Simulation summary

## gaseous Ag(NH3)⁻, singlet, in loosely held pieces, anion of: amminesilver
ωB97X-D3(BJ) results
interatomic distance d(Ag-N): 3.709 Å